First-principles data

formula & space group & case & functional & remark & result \\
\hline
monoclinic Sr₂MgAlIn₂ & Cm & uniaxial strain ∥ [010]: +0.75% & r2SCAN meta-GGA & without LO-TO splitting & top zone-centre optical mode 236 cm-1 \\
NbMoSi4 & C2/m & at 6 GPa & r2SCAN meta-GGA & - & volume 14 Å³ per atom \\